DFT results

TiCoSi4 in Amm2, (010) surface, 6.9 Å film
functional: r²SCAN+rVV10
workfunction: 4.69 eV